Calculated properties

Formula & Space group & System & Method & Result \\
\hline
Mo$_3$Se$_3$I & R$\bar{3}$, No. 148 & - & r²SCAN & lattice constant a 10.21 Å; lattice constant c 10.83 Å \\
TiAl2 & Pmmn & (010) surface, 5.6 Å film & LDA & work function 4.01 eV \\
ordered Sc$_{0.625}$Al$_{0.375}$N & P4mm, No. 99 & neutral scandium vacancy ($\mathrm{V_{Sc}}$) (site 3 of 4), 32-atom cell & r²SCAN & calculated widest gap near the Fermi level 0.586 eV; calculated gap between filled and empty levels 0.000 eV \\
RuNiCu & P3m1, No. 156 & - & GGA-PBEsol & density of states within about 0.4 eV of the Fermi level 1.194 states/eV per atom \\